Within hybrid DFT (HSE06), substitutional Mn on the Mo site (MnMo) in Al5Mo (C2/c) (1 in 6) is found to have a density of states within about 0.4 eV of the Fermi energy of 0.228 states/eV per atom, a spin polarization P close to the Fermi level of 9.55 %, a net spin magnetic moment per cell of 2.228 μ_B and a maximum local spin moment of 3.619 μ_B.
A neutral Zr vacancy defect (VZr) (site 2 of 3) in C2TaZr (P3m1) (36-atom cell) was studied in DFT (r2SCAN), where its mean radial shift ⟨Δr⟩ of the defect's first neighbours (negative if inward) equals 0.104 Å and its maximum host-atom displacement equals 0.118 Å.
Within DFT-PBEsol, a neutral N vacancy defect (VN) (site 3 of 6) in Al3As2Ga5N6 (P3m1) (48-atom cell, from the pure elements) is found to have a defect formation energy of 1.04 eV.
Within DFT (LDA), Cu substituting for Zn in Zn2Sn2PSb3 (C2) (1 in 8) (remark: doubtful: it includes the strain energy of another functional's geometry) is found to have a ΔE_sub of 0.47 eV.
Within DFT (LDA), a (0 1 0) slab of orthorhombic nickel monogermanide (Pnma) (5.1 Å film) (remark: doubtful: it includes the strain energy of another functional's geometry) is found to have a surface energy σ of 1.74 J m⁻².
A (1 0 0) slab of AlGaHf (P4/nmm) (7.7 Å film) was studied in hybrid DFT (HSE06), where its density of states within about 0.2 eV of the Fermi energy equals 0.433 states/eV per atom.
The (110) surface of Mg4Pt5Al (P4/mmm) (8.3 Å film) was studied in hybrid DFT (HSE06), where its density of states within about 0.2 eV of the Fermi energy equals 0.284 states/eV per atom.
Within MACE-MPA-0 (machine-learned potential), a neutral Te-on-Se antisite (TeSe) (site 1 of 2) in Se2TeZn3 (P3m1) (24-atom cell, from the pure elements) is found to have a defect formation energy of 0.52 eV.
Within DFT (r2SCAN), substitutional Au on the Ni site (AuNi) in Hf4NiSi (I422) (1 in 4) is found to have a cell length a of 6.466 Å, a lattice constant c of 5.340 Å, an average distance from the dopant site to its 10 nearest neighbors of 2.827 Å and an atomic volume change ΔΩ/Ω_0 of 1.978 %.
Within PET-OMat-S (machine-learned potential), C5TaTi4 (I4/m) is found to have an average volume per atom of 10.4 Å³ per atom.
Within hybrid DFT (HSE06), a (100)-oriented film of AuBi2In8 (about 8 Å thick (on the ordered crystal's own axes)) (remark: doubtful) is found to have a density of states within about 0.2 eV of the Fermi energy of 0.550 states/eV per atom.
A neutral H interstitial (H_i) in D019 Mg3Y (24-atom cell, Mg-rich) was studied in hybrid DFT (HSE06) (remark: doubtful: it includes the strain energy of another functional's geometry), where its defect formation energy equals -0.51 eV.
A neutral H interstitial (H_i) in Ir6TaW (P-6m2) (24-atom cell, from the pure elements) was studied in vdW-DF3-opt2 (remark: doubtful: it includes the strain energy of another functional's geometry), where its defect formation energy equals 0.86 eV.
Within MACE-MPA-0 (machine-learned potential), the (101) surface of La3Cu2 (I4/mmm) (3.6 Å film) is found to have a surface energy σ of 0.81 J m⁻².
Within hybrid DFT (HSE06), Ag2InBSe4 (I-4) is found to have a cell length a of 5.938 Å and a lattice constant c of 10.69 Å.
Within PET-OMat-S (machine-learned potential), a (1 0 0) slab of Ag4Lu (I4/m) (9.9 Å film) is found to have a surface energy σ of 1.10 J m⁻².